| compound | case | theory | remark | result |
|---|---|---|---|---|
| anatase (titanium dioxide) | hydrogen interstitial defect (H_i), q = +1 | r²SCAN | such values missed their lab check, which had only other elements | Ti 2p ΔBE (initial state, defective minus perfect crystal, 2-atom average at 2.4 Å from the defect center) -0.03 eV; initial-state chemical shift of the titanium 2p binding energy for one atom 2.6 Å from the centre of the defect, referenced to the perfect lattice 0.15 eV; Ti 2p ΔBE (initial state, defective minus perfect crystal, 2-atom average at 3.2 Å from the defect center) 0.05 eV; Ti 2p ΔBE (initial state, defective minus perfect crystal, 2-atom average at 4.6 Å from the defect center) 0.14 eV |
| tetragonal strontium titanate | strontium vacancy defect (Vac_Sr), q = -2 | r²SCAN | such values missed their lab check, which had only other elements | Ti 2p ΔBE (initial state, defective minus perfect crystal, 4-atom average at 3.3 Å from the defect center) 0.04 eV; Sr 3d ΔBE (initial state, defective minus perfect crystal, 6-atom average at 3.9 Å from the defect center) 0.12 eV |